| Formula | Space group | Case | Functional | Remark | Result |
|---|---|---|---|---|---|
| ordered Al$_{0.25}$Ga$_{0.75}$Sb | P-43m | - | PET-OMat-S (machine-learned potential) | - | arithmetic mean of the Voigt and Reuss shear moduli 30.31 GPa; aggregate Young's modulus Y (VRH) 74.91 GPa; mixing energy relative to GaSb and AlSb in the F-43m structure 1.262 meV per atom; VRH Poisson's ratio 0.236; empirically predicted hardness H$_V$ 4.577 GPa; longitudinal sound speed in the polycrystalline material 4.191 km/s |
| ordered Al$_{0.25}$In$_{0.75}$Se | P1 | two-dimensional crystal, 4L | r2SCAN+D4 | doubtful | valence band maximum below the vacuum level 5.6 eV |
| 2H-TaS2 | P63/mmc | - | LDA (VWN) | - | near-Fermi-level density of states (DOS, window half-width ≈ 0.2 eV) 0.755 states/eV per atom |
| ordered InAs$_{0.5}$Sb$_{0.5}$ | R3m | selenium atom occupying an arsenic lattice site (site 1 of 2), 12.5% Se-doped | PBE | - | cell parameter a 4.561 Å; c lattice constant 44.41 Å; average of the 4 shortest interatomic distances from the doping site 2.838 Å; relative change in mean atomic volume 1.197 % |